Task: estimate the r²SCAN result for In diffusion along the Σ5 (210)[001] symmetric tilt grain boundary in fcc Cu (remark: this method missed its lab check; may depend on the cell's width).
Answer: activation enthalpy of diffusion in the [001] direction, including any defect formation enthalpy 1.38 eV, activation enthalpy of diffusion in the [1-20] direction, including any defect formation enthalpy 1.38 eV, minimum activation energy over directions, referenced to bulk diffusion -0.31 eV and activation energy in the easiest direction minus the bulk value, plus the segregation energy -1.22 eV

Task: estimate the RPBE result for Mo self-diffusion along the Σ13 (510)[001] symmetric tilt grain boundary in bcc Mo (remark: the same calculation in r2SCAN missed its lab check).
Answer: activation enthalpy of diffusion in the [001] direction, including any defect formation enthalpy 1.80 eV

Q: What does r²SCAN give for grain boundary diffusion of C along the Σ5 (310)[001] symmetric tilt grain boundary in fcc Rh (remark: this method missed its lab check)?
A: The activation enthalpy of diffusion in the [001] direction, including any defect formation enthalpy is 0.76 eV, the activation enthalpy of diffusion in the [1-30] direction, including any defect formation enthalpy is 0.94 eV, the minimum activation energy over directions, referenced to bulk diffusion is -0.86 eV and the activation energy in the easiest direction minus the bulk value, plus the segregation energy is -1.72 eV.

Q: What does RPBE give for grain boundary diffusion of Pd along the Σ5 (310)[001] symmetric tilt grain boundary in fcc Au (remark: the same calculation in r2SCAN missed its lab check)?
A: The activation enthalpy of diffusion in the [001] direction, including any defect formation enthalpy is 0.78 eV and the activation enthalpy of diffusion in the [1-30] direction, including any defect formation enthalpy is 0.78 eV.

Q: What does RPBE give for O diffusion along the Σ3 (112)[1-10] symmetric tilt grain boundary in fcc Al (remark: the same calculation in r2SCAN missed its lab check)?
A: The activation enthalpy of diffusion in the [1-10] direction, including any defect formation enthalpy is 0.38 eV, the activation enthalpy of diffusion in the [11-1] direction, including any defect formation enthalpy is 0.90 eV, the minimum activation energy over directions, referenced to bulk diffusion is -0.63 eV and the activation energy in the easiest direction minus the bulk value, plus the segregation energy is -0.74 eV.